compound, space group, theory, result
CsK₂CuO₂, "I4/mmm, no. 139", r²SCAN, "electrons per atom (filled shells, O 2p) 5.3; band centre from the valence band top (filled shells, O 2p) -2.20 eV"
K2TlAsCl6, R3, r2SCAN+rVV10, nearest neighbours (As–Cl) 2.49 Å; nearest neighbours (Tl–Cl) 3.02 Å; nearest neighbours (K–Cl) 3.10 Å
Ni₂Pt, "C2/m, no. 12", r²SCAN, log moment slope with log volume 0.82; hydrostatic bulk modulus 225 GPa
Y3AgAu2Zn2In, Amm2, r²SCAN, interband ε2 (3 eV) 12; interband ε2 (5 eV) 5.7
ZrNi₂Pt, "I4̄m2, no. 119", r²SCAN, volume 14.2 Å³ per atom
Na₃Tl₃PuBr₈, "R3̄m, no. 166", r2SCAN+U, calculated least direct gap 0.21 eV; calculated band gap with spin-orbit coupling 0.00 eV
Pt₇In, "Fm3̄m, no. 225", r²SCAN, states at Fermi level with spin-orbit coupling 1.08 per eV per atom
Cu₃ZnF₇, "R3m, no. 160", r2SCAN+U, magnetisation 0.15 T; spin polarisation at Fermi level -100 %
Mo₂CoB₂, "Immm, no. 71", r²SCAN, colour CIELAB (L*) 80; colour CIELAB (a*) 0.00; colour CIELAB (b*) 2; colour CIELAB (C*) 3
TlVTeO₆, "P312, no. 149", r²SCAN, nearest neighbours (V–O) 1.88 Å; nearest neighbours (Te–O) 1.93 Å; nearest neighbours (Tl–O) 2.83 Å
La₂Bi₄O₉, "C2, no. 5", r²SCAN, hole mass (along b) 0.88 m_e; hole mass (along c) 6.2 m_e
jarosite-type RbFe₃(SeO₄)₂(OH)₆, -, HSE, calculated least direct gap 3.46 eV
ThCo₂Si₂, "I4/mmm, no. 139", r²SCAN, shear modulus 92.2 GPa; Young's modulus 231 GPa; Poisson ratio 0.25; density 8.62 g/cm³; hydrostatic bulk modulus 157 GPa; universal anisotropy index 0.13
Mn₄GeC₂As, "P6̄m2, no. 187", r²SCAN, "electrons per atom (filled shells, C 2p) 3.5; band centre from the Fermi level (filled shells, C 2p) -5.22 eV; electrons per atom (filled shells, As 4s) 1.7; band centre from the Fermi level (filled shells, As 4s) -12.25 eV; electrons per atom (filled shells, As 4p) 3.7; band centre from the Fermi level (filled shells, As 4p) -4.79 eV"
MgNiRh2C, P4/mmm, r²SCAN, permittivity at 633 nm (ε1) -6.1; permittivity at 633 nm (ε2) 26
CaMg₄, "Immm, no. 71", r²SCAN, bulk modulus 32 GPa
BaCaMgAu₂, "I4̄m2, no. 119", r²SCAN, mean Bader charge (Ba) 1.25 e; mean Bader charge (Ca) 1.30 e; mean Bader charge (Mg) 1.19 e; mean Bader charge (Au) -1.87 e
Sr2YVO6, C2/m, r²SCAN, shear modulus 57.8 GPa; Young's modulus 154 GPa; Poisson ratio 0.33; density 5.17 g/cm³; hydrostatic bulk modulus 154 GPa; universal anisotropy index 0.99
Ba₂GaGeTe₅, "Cmc2₁, no. 36", r2SCAN+rVV10, states at the Fermi level 0.36 per eV per atom
RbNaZrBr6, P-31c, r2SCAN+rVV10, hole mass (in the ab plane) 17 m_e; hole mass (along c) 9.6 m_e
CaLaAgTe3, P21/m, HSE, calculated least direct gap 1.24 eV; calculated band gap with spin-orbit coupling 1.04 eV; calculated least direct gap with spin-orbit coupling 1.14 eV
Y₂Sc₂Si₂N, "I4/mmm, no. 139", r²SCAN, mean Bader basin volume (Y) 17.0 Å³; mean Bader basin volume (Sc) 10.5 Å³; mean Bader basin volume (Si) 34.8 Å³; mean Bader basin volume (N) 13.8 Å³
CoFe3(PO4)4, Pm, r2SCAN+U, magnetic moment 0.04 μB per atom
CaScMg2Au4, R-3m, r²SCAN, width of hyperbolic range 0.00 eV; mean interband ε2 from 800 to 2500 nm 36
Ti₂WGe₆, "C222, no. 21", r²SCAN, mean Bader charge (Ti) 1.28 e; mean Bader charge (W) 0.35 e; mean Bader charge (Ge) -0.49 e
ZnCrO₄ (zinc chromate), "C2/m, no. 12", HSE, calculated least direct gap 3.59 eV; calculated band gap with spin-orbit coupling 3.59 eV
TiNbSn, "Cmcm, no. 63", r²SCAN, bulk modulus 134 GPa
La₂Rh₄GaSn₃, "P4̄m2, no. 115", r²SCAN, plasma frequency 3.63 eV; rms Fermi velocity 3.93 ×10⁵ m/s; resistivity times mean free path 15.8 ×10⁻¹⁶ Ω m²; lowest plasma frequency 2.20 eV; highest plasma frequency 4.16 eV; resistivity times mean free path along best axis 12.0 ×10⁻¹⁶ Ω m²
CrRh₂Al₈, "Immm, no. 71", r²SCAN, nearest neighbours (Cr–Al) 2.55 Å; nearest neighbours (Rh–Al) 2.56 Å
La₆Mg₂₃, "Fm3̄m, no. 225", r²SCAN, interband ε2 (0.5 eV) 76; interband ε2 (0.75 eV) 77; interband ε2 (1 eV) 51; interband ε2 (1.25 eV) 46; interband ε2 (1.5 eV) 37; interband ε2 (2 eV) 17
TcTeS, "F4̄3m, no. 216", r²SCAN, reflectance (450 nm) 48 %; reflectance (550 nm) 39 %; reflectance (633 nm) 46 %; reflectance (650 nm) 46 %
Mg₂Cu₃Al, "P6₃/mmc, no. 194", r²SCAN, width of hyperbolic range 0.00 eV; mean interband ε2 from 800 to 2500 nm 50